Simulation summary

amorphous mixed oxide of indium, gallium and zinc in the atomic proportions 5:1:3, O atom (bonded to 1 In and 3 Zn; 3.77 Å from the defect) at an O vacancy holding one H (charge -1; as H on metal; the missing O was bonded to 2 In, 1 Ga and 1 Zn; nearest metals Ga at 2.0 Å, In at 2.2 Å, In at 2.2 Å, Zn at 2.3 Å and In at 3.4 Å) by LAK on r2SCAN geometries (remark: such values missed their lab check; a learned potential made the glass; it may ionize in a larger cell; metals trap two of the electrons, and in HSE06 such forms are almost never as stable as charge +1) -> quadrupole coupling C_Q of ¹⁷O 2.91 MHz
amorphous Ga-Zn oxide (Ga:Zn = 5:1), O atom (bonded to 2 Ga and 1 Zn; 2.70 Å from the defect) at interstitial H (charge -1; as H on metal; nearest metals Ga at 1.6 Å, Ga at 2.5 Å, Ga at 2.8 Å, Ga at 3.0 Å and Ga at 3.3 Å) by HSE06 on r2SCAN geometries (remark: such values missed their lab check; a learned potential made the glass; usually not the lowest form at this charge) -> quadrupole coupling C_Q of ¹⁷O 6.51 MHz